- Br₆PdS₂ [#2], P = 2 GPa: rev-vdW-DF2 electron effective mass 0.51 electron masses
- Li₈Sn [#139]: DFT-r2SCAN formation energy -0.19 eV per atom
- Nb₅Pd [#65]: WC theoretical band gap 0.00 eV
- ordered CuZn₀.₅Cd₀.₅GaS₃ [#1], -1.2% isotropic strain within the (001) plane: DFT-r2SCAN hole mass (harmonic mean over directions) 0.509 m_e, energy relative to the unstrained cell 2.785 meV/atom, mean in-plane stress, positive in tension -1.910 GPa
- wurtzite MgS [#186]: DFT-PBEsol electron effective mass 0.25 electron masses
- Fe₆NiPt [#123], 67% unlike-species pairs, P4/mmm ordering: EAM (force field) (remark: doubtful: it relaxed to a cell whose proportions differ from the given one's by over 8%) volume 11.6 Å³ per atom
- F₆PdSr [#166]: DFT-PBEsol (remark: doubtful) electron effective mass 1.33 electron masses
- LuOPZn [#166], uniaxial [0001] strain of +2.4%: MACE-MPA-0 (machine-learned potential) energy relative to the unstrained cell 4.445 meV/atom, uniaxial stress, positive in tension 3.607 GPa
- LiAgAl2Sn2Se8 [Imm2], +1.5% uniaxial strain along [001]: evGW0@PBEsol onset of strong absorption (10 per μm) 2.727 eV, reflectance at 589 nm 24.39 %, refractive index at 589 nm 2.901, extinction coefficient at 589 nm 0.359, refractive index at 193 nm 2.124, extinction coefficient at 193 nm 2.304
- CsCl-type LaMg: DFT-PBEsol elastic constant C44 38.47 GPa, Poisson's ratio (Hill average) 0.261
- ordered Mg₀.₂₅Zn₀.₇₅Se [#115], lattice fixed to that of CdZn₃Se₄: DFT-PBEsol elastic constant C33 75.93 GPa, elastic constant C44 31.50 GPa, Poisson's ratio (Hill average) 0.310, longitudinal speed of sound in a polycrystal 4.312 km/s, transverse speed of sound in a polycrystal 2.260 km/s, elastic Debye temperature 261.8 K
- Cu₃GeO₄ [#121]: DFT-r2SCAN density of states within about 0.2 eV of the Fermi level 0.575 states/eV per atom, spin polarisation near the Fermi level -96.27 %, largest spin moment on one atom 0.329 μB